bare Ru(0001) surface, C atom (in C5O5W; bonded to O and W, and to 3 Ru of the surface) of reacted W(CO)6 (split into C5O5W (on Ru) and CO (on Ru)), at a coverage of 0.99/nm² by RPBE ΔSCF on r2SCAN+rVV10 geometries (remark: its lab check passed, but had no case like this; other products may be lower) → C 1s core-level binding energy (CLBE, Fermi-level reference, aligned to one measured peak) 285.05 eV
CH<sub>3</sub>-functionalized a-SiO<sub>2</sub> with 4.1 Si-CH<sub>3</sub> sites per nm², C atom (bonded to 3 H and O; C-O 1.43 Å; one of 2 alike) of intact adsorbed Hf(OMe)4, at a coverage of 0.69/nm² by r2SCAN ΔSCF on r2SCAN+rVV10 geometries (remark: its lab check passed, but had no case like this; one small patch, and a learned potential made the glass) → C 1s core-electron binding energy (CEBE) from the adsorbate-free substrate's vacuum level on a scale anchored to one measured line 291.60 eV
surface-hydroxylated (0001) α-Al<sub>2</sub>O<sub>3</sub> (areal density of bridging OH = 15.3 nm⁻²), C atom (in C4H12NSi; bonded to N and 3 C) of the adsorbed product of the step O-H* + SiH2(NHtBu)2 → O-SiH2(NHtBu)* + tBuNH2, at a coverage of 0.73/nm² by PBEsol ΔSCF on r2SCAN+rVV10 geometries (remark: its lab check passed, but had no case like this; the product may have lower forms) → C 1s core-electron binding energy (CEBE) from the adsorbate-free substrate's vacuum level on a scale anchored to one measured line 290.76 eV
p(2×2) asymmetric-dimer reconstruction of clean Si(100), C atom (in C4H10Ga; bonded to 2 H, C and Ga; one of 2 alike) of reacted GaEt3 (split into C4H10Ga (on Si) and C2H5 (on Si)), at a coverage of 0.85/nm² by r2SCAN ΔSCF on r2SCAN+rVV10 geometries (remark: its lab check passed, but had no case like this; other products may be lower) → C 1s core-electron binding energy (CEBE) from the adsorbate-free substrate's vacuum level on a scale anchored to one measured line 288.73 eV
amorphous InGaZnO<sub>4</sub> surface at a coverage of 6.9 OH per nm², C atom (in C2H6GaO; bonded to 2 H, C and Ga) of the adsorbed product of the step O-GaEt2* + H2O → O-GaEt(OH)* + C2H6 (earlier: GaEt3 binds at O-H and loses Et as C2H6), at a coverage of 0.86/nm² by PBEsol ΔSCF on r2SCAN+rVV10 geometries (remark: its lab check passed, but had no case like this; one small patch, and a learned potential made the glass; the surface is metastable, as it has a lower form; the product may have lower forms) → C 1s core-electron binding energy (CEBE) from the adsorbate-free substrate's vacuum level on a scale anchored to one measured line 289.51 eV
bare Mo(110) surface, C atom (bonded to 2 H, O and C) of intact adsorbed BuOH, at a coverage of 0.89/nm² by r2SCAN ΔSCF on r2SCAN+rVV10 geometries (remark: its lab check passed, but had no case like this) → C 1s core-level binding energy (CLBE, Fermi-level reference, aligned to one measured peak) 286.82 eV